DFT results

transition-state theory on HSE06-D3(BJ)//r2SCAN+rVV10 predicts that the reaction O-SbCl2* + H → O-SbCl* + HCl (ligand's removal by a hydrogen atom; following O-H* + SbCl3 → O-SbCl2* + HCl; the grafted Sb is bonded to one O of the surface) on low-cristobalite SiO2(101) with 4.9 single silanol groups per square nanometre (lateral cell area of 1.63 nm²) (remark: not checked against measurements) has a log10 of the gas-surface reaction rate in s⁻¹ per free site at a reactant gas pressure of 1 Torr and 100 °C of 3.4, a log10 of the gas-surface reaction rate in s⁻¹ per free site at a reactant gas pressure of 1 Torr and 200 °C of 3.8, a log10 of the gas-surface reaction rate in s⁻¹ per free site at a reactant gas pressure of 1 Torr and 300 °C of 4.1 and a log10 of the gas-surface reaction rate in s⁻¹ per free site at a reactant gas pressure of 1 Torr and 400 °C of 4.3. rev-vdW-DF2 gives CHCHCHCHCH(ads) → CHCHCHCHC(ads) + H(ads) on RuAl(110) with mixed Al/Ru termination (remark: not checked against measurements) a reaction energy at infinite separation of the adsorbed species of -0.55 eV. HSE06 ΔSCF on r2SCAN geometries predicts that a substitutional Si impurity at the B site neighboring a vacant N site in hexagonal boron nitride (at the measured lattice, charge +2, atom: N with 2 B at 1.43 to 1.46 Å and 1 Si at 1.70 Å, 1.7 Å from the defect) (remark: such values missed their lab check) has a N 1s core-electron binding energy shift (ΔCEBE) relative to the pristine lattice of 1.68 eV. r2SCAN+rVV10 gives ZrO2 (polar orthorhombic, No. 29) doped with Ba and W on 3.12% and 3.12% of the cation sites respectively (cell and ions relaxed to zero stress, single Zr30BaWO64 SQS cell) an average Born effective charge of Ba of 2.93 e, an average Born effective charge of Zr of 5.39 e, an average Born effective charge of W of 6.77 e and an average Born effective charge of O of -2.68 e.